Calculated properties

1. SiH3 adsorbed on the Mo(110) surface: rev-vdW-DF2 closest Si(ads)–Mo(surf) contact 2.53 Å, closest H(ads)–Mo(surf) contact 1.86 Å, length of the longest Si-H bond within the adsorbed species 1.71 Å